We ran PBEsol on the (001) facet of HfTi5Ga6 (space group Immm, no. 71) (6.0 Å film) and found that its electronic density of states near the Fermi level (within about 0.2 eV) is 1.215 states/eV per atom.